First-principles data

At the binary-encounter-Bethe (BEB) theory on Hartree-Fock orbitals with an ωB97M-V threshold level, gaseous Ir(Me-amd)2 (name: bis(N,N'-dimethylacetamidinato)iridium) (remark: not checked against measurements) shows an electron-impact ionization rate coefficient (Maxwellian electrons, kT = 2 eV) of 2e-15 m³/s.
According to binary-encounter-Bethe (BEB) theory on Hartree-Fock orbitals with an ωB97M-V threshold, gaseous BMe2(Me-amd) (name: (N,N'-dimethylacetamidinato)dimethylborane) (remark: not checked against measurements) has an electron-impact ionization rate coefficient (Maxwellian electrons, kT = 2 eV) of 5.8e-16 m³/s, an electron-impact ionization rate coefficient (Maxwellian electrons, kT = 3 eV) of 4.2e-15 m³/s, an electron-impact ionization rate coefficient (Maxwellian electrons, kT = 5 eV) of 2.7e-14 m³/s and an electron-impact ionization rate coefficient (Maxwellian electrons, kT = 10 eV) of 1.4e-13 m³/s.